Simulation summary

Co2NiCu (P3m1); r²SCAN; net moment 1.1 μB/atom
K2AgCoH6 (P-3m1); GGA-PBEsol; energy of formation -0.2 eV/atom
Ti5Pt4Pd (P4/mmm), Pd_Pt[0] defect (site 1 of 2), 40-atom supercell; BEEF-vdW; density of states within about 0.4 eV of the Fermi level 1.077 states/eV per atom
ZrSn2Se6 (P-31m), sheet, layer count 2; HSE06+D3; mean distance to the nearest neighbour 2.695 Å; height between the outermost atoms 9.589 Å; mean spacing of the layers 6.458 Å
Ti5Ni6Al (Immm); MACE-MPA-0 (machine-learned potential); lowest optical phonon at the zone centre (negative if imaginary) 44.50 cm⁻¹
Ca3Mg2Ag (P4/mmm); r²SCAN; energy of formation -0.1 eV/atom
α-magnesium chloride (R-3m), sheet, layer count 4; rev-vdW-DF2; ionization energy 8.2 eV
SrSnF6 (Fm-3m), (001) surface, slab thickness = 17.5 Å; DFT-LDA; electron affinity 4.4 eV